1. AlN, Tc atom occupying an Al lattice site, charge +1, spin 1/2, about Cs symmetry, nucleus: N with 1 Tc at 1.90 Å and 3 Al at 1.92 to 1.95 Å, 1.9 Å from the atom with the most spin: HSE06 hybrid DFT principal ¹⁴N hyperfine value (smallest in size) -4.59 MHz, principal ¹⁴N hyperfine value (middle in size) -5.64 MHz, principal ¹⁴N hyperfine value (largest in size) 6.95 MHz, core-polarization part of the isotropic ¹⁴N hyperfine coupling -3.00 MHz
2. GaN, interstitial F atom adjacent to a Be atom occupying a Ga lattice site, charge -1, spin 1/2, about Cs symmetry, nucleus: N with 4 Ga at 1.92 to 1.97 Å, 2.75 Å from the atom with the most spin, mean of 2 alike: HSE06 hybrid DFT principal ¹⁴N hyperfine value (smallest in size) 1.56 MHz, principal ¹⁴N hyperfine value (middle in size) 1.69 MHz, principal ¹⁴N hyperfine value (largest in size) 5.22 MHz, core-polarization part of the isotropic ¹⁴N hyperfine coupling -0.89 MHz
3. β-Si3N4, Ge atom occupying a Si lattice site adjacent to a B atom occupying a Si lattice site, charge 0, spin 1/2, about Cs symmetry, nucleus: N with 1 B at 1.58 Å and 2 Si at 1.73 Å, 2.59 Å from the atom with the most spin, mean of 2 alike: HSE06 hybrid DFT principal ¹⁴N hyperfine value (smallest in size) 1.50 MHz, principal ¹⁴N hyperfine value (middle in size) 1.55 MHz, principal ¹⁴N hyperfine value (largest in size) 6.65 MHz, core-polarization part of the isotropic ¹⁴N hyperfine coupling -1.49 MHz
4. BN (space group F-43m), C on B's site next to Mg on B's site, charge -1, spin 1/2, about C1 symmetry, nucleus: N with 3 B at 1.49 to 1.50 Å, 2.09 Å from the atom with the most spin: HSE06 hybrid DFT (remark: this charge is never the stable one) principal ¹⁴N hyperfine value (smallest in size) 62.8 MHz, principal ¹⁴N hyperfine value (middle in size) 62.8 MHz, principal ¹⁴N hyperfine value (largest in size) 92.8 MHz, core-polarization part of the isotropic ¹⁴N hyperfine coupling -8.84 MHz